First-principles data

r2SCAN-D4//ωB97X-D3(BJ) run on the gas-phase dissociative electron attachment e⁻ + ZrCl3I → ZrCl2I + Cl⁻ (remark: not checked against measurements) finished: thermochemical threshold at 0 K = 1.36 eV
rev-vdW-DF2 on r2SCAN+rVV10 geometries run on amorphous Si44O66 cell representing SiOₓ at x = 1.5, reaction Si-Si + HF → Si-F + H-Si of one molecule with one Si-Si bond, at one 2.37 Å bond picked for a low product, with the attacked Si bonded to 3 O and 1 Si, and the leaving Si to 2 O and 2 Si at angles of 99°, 109° and 117° to the bond (remark: not checked against measurements; the glass is a bond-switching model) finished: encounter complex energy relative to the infinitely separated molecule and glass = -0.19 eV
r2SCAN-D4//ωB97X-D3(BJ) run on gas-phase dissociative ionization e⁻ + HfCp2(NH2) → HfCp2 + NH2⁺ + 2 e⁻ (remark: not checked against measurements; a ground state's spin is unsure) finished: thermochemical threshold at 0 K = 15.51 eV
scalar-relativistic MP2 run on two-atom system of uncharged Cr and Sr in free space, pair energy minus the sum of the isolated-atom energies, lowest state found (remark: not checked against measurements; far from CCSD(T), as second order isn't enough) finished: potential energy of interaction with the atoms 1.4 Å apart = 19.52 eV
r²SCAN run on BN [F-43m], Cl on N's site, charge +2 finished: Cl–B interatomic distance (4 closest B neighbours) = 1.87 Å, force constant k of the Cl–B stretch (4 nearest B atoms) = 5.0 eV/Å²
HSE06 ΔSCF on r2SCAN+rVV10 geometries run on hydroxylated wurtzite ZnO(0001), with 5.6 bridging OH per nm², surface O atom (bonded to 3 Zn, and to Zn of the adsorbate; 0.1 Å below the adsorbate-free surface's top heavy atom) beside the adsorbed product of the step O-ZnEt* + O3 → O-Zn(OOOEt)* (earlier: ZnEt2 binds at O-H and loses Et as C2H6), coverage 0.92 per nm² (remark: its lab check passed, but had no case like this; the slab has an unscreened polarization field; the slab's own field lowers the top's lines by roughly 0.2 eV against the substrate's; the product may have lower forms) finished: O 1s core-electron binding energy (CEBE) from the adsorbate-free substrate's vacuum level on a scale anchored to one measured line = 532.68 eV, XPS chemical shift of O 1s from the substrate component = -0.43 eV
ωB97M-V//ωB97X-D3(BJ) run on gas-phase ion-pair formation e⁻ + Zr(MeCp)2Me(OMe) → Zr(MeCp)2(OMe)⁺ + CH3⁻ + e⁻ (remark: not checked against measurements) finished: thermochemical threshold at 0 K = 7.91 eV
PBEsol on r2SCAN geometries run on amorphous Al2O3 between W(110) electrodes with 6.2 more O per nm², model's 2 W atoms bonded to six W and three O in the electrode in a stack (remark: atoms' shifts narrowly missed their lab check; one small model of the interface; the stack has a lower, rebuilt form) finished: average W 4f core-level shift in the initial-state approximation, relative to the mean binding energy inside the electrode = 0.70 eV, W 4f ΔBE (initial state, min) vs. the electrode-interior average = 0.65 eV, W 4f ΔBE (initial state, max) vs. the electrode-interior average = 0.76 eV
transition-state theory on rev-vdW-DF2//r2SCAN+rVV10 run on amorphous Al2O3 with 7.2 OH per 100 Å² of surface, reaction O-H* + AlMe3 → O-AlMe2* + CH4 (AlMe3 = trimethylaluminium) at a full inhibitor layer of acetic acid (bound by AcOH + OH* → C2H3O2* + H2O; 5.4 per nm²), surface cell area 1.11 nm², p = 10 Pa (remark: not checked against measurements; from a constrained structure, not a true saddle; one patch of a glass that a learned potential made; the reference layer relaxed to a lower form; the slab has a lower form; with estimated vibrations) finished: Arrhenius Ea of the reaction from the adsorbed state at 250 °C = 1.39 eV, log10[k(250 °C)/s⁻¹] for the adsorbed precursor state reacting = -0.3, log10 of the backward rate constant (s⁻¹) at 250 °C = 9.2, log10 of the reaction probability at 250 °C = -8.7
RPBE run on HCl adsorbed on the clean β-Mo2N(001) surface, 0.69 intact molecules per nm² (remark: the same calculation in r2SCAN+rVV10 missed its lab check; the surface is metastable, as it has a lower form; at best metastable, as a reacted form is lower in r2SCAN+rVV10) finished: binding energy to the surface (negative if bound) = -0.05 eV
r2SCAN+rVV10 run on Pd adatom on freestanding pristine h-BN monolayer, biaxially stretched by 4%, at the top of the penetration barrier finished: atom-to-midplane distance of the sheet = 0.01 Å, net atomic charge of Pd from Bader analysis = -0.05 e, Hirshfeld atomic spin moment, Pd = 0.00 μB, total magnetic moment = 0 μB, minimum Pd–B distance = 1.91 Å, minimum Pd–N distance = 1.99 Å
rev-vdW-DF2 run on clean Cu2O(111) surface, ordered monolayer of the alcohol C18H38O (R-OH → RO* + H*, R = octadecyl, H* on a surface anion), areal density 4.84 nm⁻², 3-molecule supercell (remark: this kind of calculation missed its lab check; such changes were mostly too negative; a non-stoichiometric surface may be more stable; not every molecule is bonded to the surface; protons moved, so the layer isn't quite the equation's product; includes a rearrangement of the surface) finished: change in work function after coating, taken as the vacuum-level step with band bending neglected = -2.05 eV